## rhombohedral HgK2Rb2P2 in R-3m
r2SCAN results
ΔHf: -0.5 eV atom⁻¹

## orthorhombic NiMoGe in Imma
PBEsol results
ΔHf: -0.2 eV atom⁻¹

## hexagonal InAgNa2Se2 in P-6m2
PBEsol results
ΔHf: -0.4 eV atom⁻¹

## tetragonal V3ZrN4 in I4/mmm
PBEsol results
ΔHf: -1.2 eV atom⁻¹

## orthorhombic TaNb2TiC4 in Pmmm
r2SCAN-L results
ΔHf: -0.8 eV atom⁻¹

## tetragonal Ir2MoMg in P4/mmm
LAK results
remark: doubtful: it includes the strain energy of another functional's geometry
ΔHf: -0.4 eV atom⁻¹

## rhombohedral AlB4Sb5 in R3m
LAK results
remark: doubtful: it includes the strain energy of another functional's geometry
ΔHf: 0.4 eV atom⁻¹

## trigonal V2SiMoC4 in P3m1
HSE06 results
ΔHf: 0.2 eV atom⁻¹

## SrCaSc2N2O2 in Pm
r2SCAN results
ΔHf: -2.4 eV atom⁻¹

## cubic GaNaCs2Br6 in Fm-3m
HSE06 results
ΔHf: -1.5 eV atom⁻¹

## Sr2MgSb2 in Cmc21
WC results
ΔHf: -1.0 eV atom⁻¹

## orthorhombic VRuHfN3 in Imm2
PBEsol results
ΔHf: -0.8 eV atom⁻¹

## La2RuSe in R-3m
PBEsol results
ΔHf: -0.9 eV atom⁻¹

## orthorhombic InAgTi5Zr in Pmm2
r2SCAN results
ΔHf: -0.1 eV atom⁻¹

## rhombohedral ZnPb4S3Se2 in R3m
r2SCAN results
ΔHf: -0.6 eV atom⁻¹

## Li2TiF6 in P-31m
vdW-DF2 results
ΔHf: -3.5 eV atom⁻¹

## orthorhombic Zn2Ni2CoFe3N2 in Fmmm
r2SCAN results
ΔHf: -0.1 eV atom⁻¹

## rhombohedral HgLi4P2 in R-3m
PET-OMAD-S (machine-learned potential) results
ΔHf: -0.5 eV atom⁻¹

## Ga7NP3As3 in R3m
r2SCAN results
ΔHf: -0.4 eV atom⁻¹

## hexagonal CuCo3Mo2 in P-6m2
AM05 results
remark: doubtful: it includes the strain energy of another functional's geometry
ΔHf: 0.2 eV atom⁻¹

## trigonal Mg3Be3S5Te in P3m1
r2SCAN+SOC results
ΔHf: -1.2 eV atom⁻¹

## orthorhombic BiCoTe in Pmn2_1
r2SCAN results
ΔHf: -0.1 eV atom⁻¹

## monoclinic Al3ZnSr2 in Cm
PBEsol results
ΔHf: -0.3 eV atom⁻¹

## TiNbGe in Pmmn
PET-OMAD-S (machine-learned potential) results
ΔHf: -0.5 eV atom⁻¹

## tetragonal FeRhSrB2 in I-4m2
RPA@PBEsol results
remark: doubtful: it includes the strain energy of another functional's geometry
ΔHf: -0.3 eV atom⁻¹

## monoclinic AlMg2GeP in P2_1/m
PBEsol+D3(BJ) results
remark: doubtful: it includes the strain energy of another functional's geometry
ΔHf: -0.3 eV atom⁻¹

## tetragonal Zn4CsP2As in P4/mmm
MACE-MPA-0+D3(BJ) (machine-learned potential) results
ΔHf: -0.3 eV atom⁻¹

## Al3Ga2Sb2As3 in Cm
r2SCAN results
ΔHf: -0.4 eV atom⁻¹

## trigonal Mo2Nb3TaC3 in P3m1
PET-MAD-S 1.6 (machine-learned potential) results
ΔHf: -0.5 eV atom⁻¹

## orthorhombic Co5AlTa2 in C222
optB86b-vdW results
remark: doubtful: it includes the strain energy of another functional's geometry
ΔHf: -0.2 eV atom⁻¹

## orthorhombic Nb4CN3 in Amm2
HSE06 results
ΔHf: -1.0 eV atom⁻¹

## trigonal BeBaSbH in P3m1
WC results
remark: doubtful: it includes the strain energy of another functional's geometry
ΔHf: -0.7 eV atom⁻¹